First-principles data

r2SCAN meta-GGA run on rhombohedral Ti10Hg7N6 (space group R3m), species: Hg, start: crystal (remark: the crystal is unstable) finished: mean energy to give off all its Hg as a solid = 0.01 eV per Hg atom